[GFN1-xTB (tight binding)] GeSi2N4 [#11], uniaxial strain ∥ [001]: +0.5%: volume = 11.9 Å³/atom